* pyrite-type SiN2(1 1 0) surface, film 6.3 angstroms in thickness: HSE06 hybrid DFT electron affinity 4.5 eV
* PdSe2 (space group Pa-3): HSE06 hybrid DFT density of states within about 0.4 eV of the Fermi level 0.437 states/eV per atom
* thiospinel MnSc2S4, neutral Sc on the Mn site, cell size N_atoms = 28: r²SCAN+rVV10 (remark: not the ground state; doubtful: the moment doesn't fit the electron count, so bands are partly filled on this k-mesh) net spin moment of the cell 14.56 μB, largest spin moment on one atom 4.335 μB
* Cs4TeSeO8 (space group Cmmm): LAK (remark: doubtful: it includes the strain energy of another functional's geometry) energy of mixing from Cs2TeO4 and Cs2SeO4 in the I4/mmm structure 5.685 meV/atom
* FeNaH3 (space group P63/mmc), Cr substituting for Fe, on 1 of 6 sublattice sites: PBEsol+DMFT largest lasting moment of a d shell in the paramagnet 2.963 μB, largest instantaneous moment of a d shell 3.234 μB
* Au5Ni(1 0 0) surface (space group C2/m), film 17.5 angstroms in thickness: HSE06 hybrid DFT calculated band gap 0.0 eV
* CdCuCsSeS (space group C2/m): r2SCAN meta-GGA bulk modulus 21 GPa
* GaPdSc(0 0 1) surface (space group Pnma), film 11.2 angstroms in thickness: SOGGA (remark: doubtful: it includes the strain energy of another functional's geometry) surface energy 2.0 J/m²